{"compound": "Ba2Ag4InSn3", "space_group": "P-4m2", "method": "PET-OMAD-S (machine-learned potential)", "minimum optical phonon frequency ω_min at the Γ point (imaginary modes negative) [cm⁻¹]": 21.75}
{"compound": "RaN2", "space_group": "C2/c", "system": "+0.75% biaxial strain in the (010) plane", "method": "PET-MAD-S 1.6 (machine-learned potential)", "volume [Å^3/atom]": 21}
{"compound": "ordered Ba0.75Sr0.25O", "space_group": "No. 65", "method": "PBEsol", "theoretical E_gap [eV]": 1.9}
{"compound": "RuHfTa6", "space_group": "No. 47", "method": "r2SCAN", "theoretical E_gap [eV]": 0.0}
{"compound": "Zr5HfO6", "space_group": "No. 189", "method": "r2SCAN", "incompressibility [GPa]": 211}
{"compound": "C6H7N3O3", "space_group": "No. 14", "system": "+1.6% (001) biaxial strain, out-of-plane dimension fixed", "method": "LDA", "theoretical minimum direct energy gap [eV]": 3.036}
{"compound": "AlFeRu2", "space_group": "No. 225", "system": "+1.6% (110) biaxial strain, out-of-plane dimension fixed", "method": "PBEsol", "remark": "not the ground state", "nearest-neighbor distance averaged over all atoms [Å]": 2.567, "shortest Al–X distance (X in the first shell) [Å]": 2.569, "longest Al bond length in the first coordination shell [Å]": 2.593}
{"compound": "SnAu2Sb", "space_group": "No. 123", "method": "PET-OMAD-S (machine-learned potential)", "E − E(R-3m ordering) [meV atom⁻¹]": -5.210}
{"compound": "Tl4Ca2SrO9", "space_group": "No. 155", "method": "MACE-MPA-0+D3(BJ) (machine-learned potential)", "remark": "without LO-TO splitting", "ω_max(Γ) [cm⁻¹]": 530}
{"compound": "ZnCdSSe", "space_group": "No. 186", "system": "same cell size and shape as MgZnSSe", "method": "HSE06", "E_onset (α = 10 μm⁻¹) [eV]": 4.008, "optical reflectivity at a wavelength of 589 nm [%]": 17.21, "refractive index n (λ = 589 nm)": 2.418, "Im(ñ) at 589 nm": 0.000, "refractive index n (λ = 193 nm)": 2.679, "Im(ñ) at 193 nm": 1.282}
{"compound": "Os3WP6Sb2", "space_group": "No. 8", "method": "PBEsol", "volume [Å^3/atom]": 16}
{"compound": "ScS", "space_group": "P63/mmc", "method": "PBEsol", "calculated density [g cm⁻³]": 3.684, "nearest-neighbor distance averaged over all atoms [Å]": 2.594, "unit cell dimension a [Å]": 3.554, "lattice parameter c [Å]": 6.348, "S-site bond length averaged over the 6 nearest neighbours [Å]": 2.594, "observed": "ScS (Fm-3m): density = 3.66 g/cm³ (x-ray)"}
{"compound": "MoCrN2", "space_group": "No. 164", "method": "PBEsol", "volume [Å^3/atom]": 9}
{"compound": "Ge3SSe5", "space_group": "No. 157", "method": "r2SCAN+D3(BJ)", "E_f [eV per atom]": -0.2}
{"compound": "Ga2SiGeO6", "space_group": "No. 157", "method": "TPSS", "volume [Å^3/atom]": 12}
{"compound": "Nb4ScZrHf2", "space_group": "No. 35", "system": "ordered Cmm2 structure with 67% unlike-atom pairs", "method": "PET-OMAD-S (machine-learned potential)", "E_f [eV per atom]": 0.1}